Computed values

With r2SCAN, we obtain for ordered Sn0.5Ge0.5P2 (No. 55) a formation energy of 0.1 eV/atom.

Calculations on Ti2Pt3 (Cmcm) with r2SCAN yield a cell volume per atom of 16 Å³/atom.

Calculations on Co2Ni13 (No. 2) with r2SCAN yield a K0 of 220 GPa.

With r²SCAN+rVV10, we obtain for GeMn2Se6Ta (No. 148) a formation energy of -0.7 eV/atom.

Calculations on FeRh2Tm (No. 225) with r2SCAN (remark: 4f moments left out) yield a largest atomic magnetic moment of 3.54 Bohr magnetons, a μ0M of 0.81 T, a spin polarization ratio at the Fermi energy (absolute value) of 72 % and an energy gain of the FM state over the most stable alternative spin configuration of 76 meV per magnetic atom.

Calculations on CrPa2Si2 (No. 71) with r2SCAN yield a formation energy of -0.4 eV/atom.

Calculations on NiCoMoS4 (P1) with r²SCAN+rVV10 yield a formation energy of -0.6 eV/atom.

With r²SCANh, we obtain for BaIr2O5 (No. 74) a magnetic moment of 0.1 μ_B/atom.